First-principles data

At the HISS level, oxygen vacancy near the a-SiO2/a-InGaZnO4 interface (model 2) (within non-crystalline InGaZnO4, 6.6 Å from interface no. 1) (remark: one site in one model; the glass itself may hold the carrier; a nearby site is lower; a lower state of another sort isn't counted; a lower structure may be missing; the same calculation in HSE06 missed its lab check) shows a Fermi level above the amorphous InGaZnO4 VBM at which charge states +2 and 0 have equal formation energy of 2.83 eV.